First-principles data

We ran DFT-LDA on NbLuO₄ (P4̄m2) and found that its computed band gap is 1.3 eV.
When Mn3CoB4 (Pm) is calculated with DFT (PBEsol), the D_calc is 6.974 g/cc, the nearest-neighbor distance averaged over all atoms is 1.968 Å, the unit-cell parameter a is 4.023 Å, the cell parameter along the b axis is 2.992 Å, the unit-cell parameter c is 5.281 Å and the cell angle beta (conventional cell) is 90.33 °.
When ordered Ge₀.₅Si₀.₅O₂ (Cmmm) (biaxially strained by -0.75% in the (001) plane) is calculated with DFT (PBE), the E(ε) − E(0) is 1.421 meV per atom and the average of the two in-plane principal stresses (tension taken as positive) is -3.162 GPa.
We ran HSE06 hybrid DFT on Zn₂CdMgTe₄ (Pm) and found that its computed band gap is 2.0 eV.